Computed values

formula & space group & theory & result \\
\hline
Ca2Mg2SeS3 & Amm2 & LDA & formation energy -1.8 eV/atom \\
Rb2NaInI4 & P2/m & PET-OMat-S (machine-learned potential) & shear modulus (Hill average) 5.46 GPa; Young's modulus (Hill average) 14.11 GPa; Poisson's ratio (Hill average) 0.292; longitudinal speed of sound in a polycrystal 2.242 km/s; transverse speed of sound in a polycrystal 1.216 km/s; elastic Debye temperature 112.8 K \\
Pt3Au2Cu & P-3m1 & LDA & density of states within about 0.2 eV of the Fermi level 0.540 states/eV per atom \\
RhCu2 & C2/m & MS1 & volume 12 Å³/atom \\